We ran HSE06 on a cadmium dopant on a carbon site (CdC) in 4H-silicon carbide (4H phase, C h-site, charge q = 0, 2 unpaired spins) (remark: its small supercell probably lowers the symmetry; from a small supercell, whose images affect the defect strongly) and found that its on-site force constant of Cd (softest direction) is 16.8 eV/Å², its on-site force constant of Cd (intermediate direction) is 16.8 eV/Å² and its on-site force constant of Cd (stiffest direction) is 23.0 eV/Å².